Compound, Space group, System, Method, Remark, Result
low-density amorphous structure of InGaZnO4 at 4.75 grams per cubic centimetre, -, "O atom (bonded to 2 In and 1 Zn at 1.83 to 2.20 Å), defect-free, melt-quenched sample 8", HSE06 on r2SCAN geometries, such values missed their lab check; a learned potential made the glass, ¹⁷O quadrupole coupling constant (C_Q) 4.15 MHz
"a rearranged form of fluorinated wurtzite ZnO(10-10), with F, after adsorbing 0.7 HF per nm²", -, 1.34 nm² cell, rev-vdW-DF2//r2SCAN+rVV10, "a rebuilt layer, which a real surface needn't reach", "change in vacuum level on surface modification, aligned to the potential in the slab interior -0.33 eV"
bare Mo(110) versus amorphous Si3N4 with 4.3 NH2 and 4.3 NH per nm², -, "initial uptake of Mo(CO)6 after the inhibitor butylamine (100 Pa; a layer with a one-molecule gap in each cell wherever it stays), precursor at 10 Pa", transition-state theory on optB88-vdW//r2SCAN+rVV10 (no better than guessing on published processes), "r2SCAN+rVV10 missed its lab check on sticking probabilities; first steps on ideal surfaces, not a film's selectivity; one patch of a glass that a learned potential made; the slab has a lower form; this approach missed its lab check on selectivity; uptake on Si3N4 may be too low", base-10 logarithm of the uptake rate on Mo(110) relative to Si3N4 at 150 °C -10.0
orthorhombic hafnium(IV) oxide, #29, Ar at an interstitial site, r²SCAN, the guest may have taken a host atom's site, Bader charge of the Ar atom in charge state +3 -0.02 e; Bader charge of the Ar atom in charge state +2 -0.03 e
alpha-cristobalite SiO2 (101) surface carrying 4.9 × 10¹⁴ single silanols/cm², -, "band of the O-H stretch of weakly hydrogen-bonded OH bonded to Si (3 modes per cell) at the reacting site before the step O-H* + Si(nPr)(OMe)3 → O-Si(nPr)(OMe)2* + MeOH, 1.6 nm² supercell", PBEsol, "not checked against measurements; rough, from few k-points", "infrared band strength per cell, summed over the two in-plane axes 1600 km/mol"
β-Si3N4(0001) with surface group densities of 6.0 nm⁻² (OH) and 6.0 nm⁻² (NH), -, "reaction Ru(tmm)(CO)3 → Ru(tmm)(CO)2* + CO (Ru(tmm)(CO)3 = tricarbonyl(trimethylenemethane)ruthenium) at a full inhibitor layer of bis(dimethylamino)dimethylsilane (bound by SiMe2(NMe2)2 + H* → SiC4H12N* + C2H7N; 2.0 per nm²), less one molecule per cell,, A = 1.50 nm², P = 10 Pa", transition-state theory on rev-vdW-DF2//r2SCAN+rVV10, not checked against measurements; the reference layer relaxed to a lower form; the slab has a lower form; with estimated vibrations, Arrhenius activation energy for reaction from the adsorbed state (250 °C) 1.70 eV; log10 of the rate constant from the adsorbed state in s⁻¹ at 250 °C -2.8; log10 of the backward rate constant (s⁻¹) at 250 °C 10.3; log10 γ (γ = reaction probability per collision) at 250 °C -15.2
a Ge dangling bond (backed by two Ge and one O) near the interface of HfO2 on Ge(001), -, "0.4 Å into the Ge from interface 2, the lower (001) face of Ge against HfO2, total charge +1, reaction: Ge-H + H on an anion → bare Ge + H2", HSE06 + transition-state theory with a kT/h prefactor, one path at one site in one model; the bonds that change differ from those named; may include a change elsewhere in the stack; the end differs between HSE06 and r2SCAN; not checked against measurements, "log10 kr (s⁻¹, ZPE-corrected, T = 125 °C) 10.5; log10 kr (s⁻¹, ZPE-corrected, T = 400 °C) 11.7"
SiCl2* → SiCl* + Cl* on Rh(111) precovered with 7.9 CO/nm², -, 1.01 nm² surface supercell, harmonic transition-state theory on r2SCAN+rVV10//rev-vdW-DF2, the same calculation in rev-vdW-DF2 missed its lab check on clean surfaces' barriers; any barrier to entering the layer is left out; the slab's lower magnetic state isn't used, decadic logarithm of the reactive sticking coefficient at 300 °C in the absence of blocking by the layer 0.0
aqueous [Cu(SO4)2(H2O)4]²⁻ ion, -, "octahedral, doublet, ligand bound by 2 sulfuryl O; ligand, in any protonation state: sulfate", B3LYP-D4/C-PCM with no outer waters, -, bond distance d(O–H) for the H with the most positive atomic charge 0.970 Å; E_ZPE 351.3 kJ/mol; co-ordination number of the copper centre 6
gas-phase dissociative electron attachment e⁻ + SiF2(NHMe) → SiF2⁻ + NHMe, -, -, ωB97M-V//ωB97X-D3(BJ), not checked against measurements, thermochemical reaction threshold ΔE(0 K) 1.89 eV
W2C, P-31m, neutral W vacancy, RPBE on r2SCAN geometries, not checked against measurements, formation energy referenced to bulk W 1.39 eV
CuAu-ordered GaAlAs2, P-4m2, "Ru on Ga's site, an ordered alloy", r²SCAN, -, "nearest-neighbour Ru–As distance, charge state -2 2.43 Å; Ru off-site displacement, q = -2 0.01 Å"
SiCl-covered Si-terminated TaSi2(10-12), -, 1.53 nm² surface supercell, optB88-vdW//rev-vdW-DF2, not checked against measurements; the surface itself rearranges, "adsorbate formation energy, averaged over all adsorbates at 5.2/nm², with respect to SiH4(g), HCl(g) and H2(g) -1.43 eV; adsorbate formation energy, averaged over all adsorbates at 6.5/nm², with respect to SiH4(g), HCl(g) and H2(g) -1.34 eV; adsorbate formation energy, averaged over all adsorbates at 10.5/nm², with respect to SiH4(g), HCl(g) and H2(g) -0.97 eV; adsorbate formation energy, averaged over all adsorbates at 11.1/nm², with respect to SiH4(g), HCl(g) and H2(g) -0.89 eV"
reaction N2O(g) + e⁻ → NO⁺(g) + N(g) + 2e⁻, -, parent molecule: nitrous oxide, PBE0-D3(BJ)//ωB97X-D3(BJ), -, thermochemical reaction threshold ΔE(0 K) 14.69 eV
hydrogen-covered silicon (001)-2×1 surface with its in-plane lattice parameter changed by +1.5%, -, "reaction PH3(g) + H* → PH2* + H2(g) (exchange with a surface group; the two bonds swap partners) at a surface Si atom, surface cell area 2.44 nm²", transition-state theory on ωB97M-V//r2SCAN+rVV10 with a CCSD(T) cluster correction, not checked against measurements, "log10 of the reaction rate per free site in s⁻¹ from the gas at 1 Torr and 400 °C -14.2; log10 of the reaction rate per free site in s⁻¹ from the gas at 1 Torr and 600 °C -10.2; log10 of the reaction rate per free site in s⁻¹ from the gas at 1 Torr and 800 °C -7.7; log10 of the reaction rate per free site in s⁻¹ from the gas at 1 Torr and 1000 °C -5.9; log10[k(400 °C)/s⁻¹], starting from the adsorbed state -6.7; log10[k(600 °C)/s⁻¹], starting from the adsorbed state -2.4"
gas-phase reaction BH2(NEtMe) → BH + HNEtMe, -, -, PBE0-D3(BJ), not checked against measurements; the saddle lies below the separated products, "enthalpy of activation at 298 K (one step) 433.6 kJ/mol; Δ‡S (one step, 298 K, 1 bar) -2 J/(mol K)"
the aqueous cleavage of the Si-N bond of Si(OH)2F-NHSiH3 (a cluster model of silicon nitride) by F⁻, -, "3 further explicit waters, etchant at 1 mol/L, associative path", PBE0-D3(BJ)/SMD//B3LYP-D4, this method missed its lab check; ωB97M-V's Si-N barriers are far below those from measured etch rates, "ΔG‡(25 °C, largest rise from reactants or any earlier minimum) 52.7 kJ/mol; log10(k_Eyring/s⁻¹) per bond at 25 °C with 1 mol/L etchant 3.6"
unsupported (110) nanosheet comprising 8 cationic layers of orthorhombic Pca21-ZrO2, -, "polar axis [001], NH3-covered surfaces (3 NH3/37 Å² each)", one-shot HSE06 on r2SCAN+rVV10 orbitals and geometries, not checked against measurements; some molecules are loosely bound and turn easily; sensitive to the arrangement of H; the k-mesh can miss a band edge, "EA (bulk band edge, mean of both faces) 0.57 eV"
"gaseous tricarbonyl(1,3-cyclohexadiene)ruthenium (Ru(chd)(CO)3)", -, "Ru atom (bonded to 7 C), molecule in vacuo", PBEsol ΔSCF on r2SCAN+rVV10 geometries, "its lab check passed, but lacked some of these elements; less sure for a transition metal in a compound", core-level Ru 3d5/2 binding-energy shift (relative to Ru bonded to 10 C in gaseous RuCp2) 1.52 eV
electron-attachment-induced fragmentation of vapor-phase WCl3Br into WCl3⁻ and neutral Br, -, -, CCSD(T)//ωB97X-D3(BJ), not checked against measurements, thermochemical reaction threshold ΔE(0 K) 1.28 eV
NbSi2, P6222, off-center Cl on Nb's site, RPBE + defect scattering theory, not checked against measurements, direction-averaged residual resistivity per atomic percent in the dilute limit 69.8 μΩ cm per at.%
reaction CuO(cod)* → Cu(cod)* + O* on Cu(111), -, "cod: 1,5-cyclooctadiene", harmonic transition-state theory on RPBE//rev-vdW-DF2, the saddle has no imaginary mode on a rigid slab, "log10 kf(200 °C) in s⁻¹ 11.6; log10 kf(300 °C) in s⁻¹ 11.7; log10 kf(400 °C) in s⁻¹ 11.8; log10 of the site-normalized backward rate constant in s⁻¹ at unit coverages, 300 °C 12.3"
"Ca–Se pair (neutral atoms, isolated)", -, "collision: head-on, energy: CM frame, electronic state: lowest found", scalar-relativistic MP2, not checked against measurements, r_min at 1 eV 1.882 Å; r_min at 3 eV 1.795 Å; r_min at 10 eV 1.607 Å; r_min at 100 eV 1.044 Å; r_min at 300 eV 0.780 Å; r_min at 1000 eV 0.535 Å
non-crystalline In-Zn oxide of metal composition In:Zn = 1:5, -, "O atom (bonded to 1 In and 3 Zn at 1.97 to 2.13 Å), defect-free, melt-quenched sample 1", r²SCAN, such values missed their lab check; a learned potential made the glass, ¹⁷O quadrupole coupling constant (C_Q) -2.34 MHz; electric field gradient asymmetry parameter 0.82